Simulation summary

We ran r2SCAN on MnBeKSe3 [Cmcm] and found that its net spin moment is 0.00 μB per atom.